Computed values

Crystal	Space group	Case	Theory	Remark	Surface energy per unit area [J/m²]
Fe2PdNi	I4/mmm	(100) surface, 9.0 Å film	MACE-MPA-0 (machine-learned potential)	-	2.0
Sc₂MoO₆ (scandium molybdenum oxide)	P4₂/mnm, tetragonal	(001) facet, 18.5 Å thick	HISS	doubtful: it includes the strain energy of another functional's geometry	1.5
BaMgBiH (barium magnesium bismuth hydride)	P4/nmm, tetragonal	(100) facet, 7.1 Å thick	PBEsol	-	0.7
intermetallic Mg₂PdGa₃	P6₃/mmc, hexagonal	(101̄0) facet, 4.5 Å thick	HSE06	doubtful: it includes the strain energy of another functional's geometry	0.8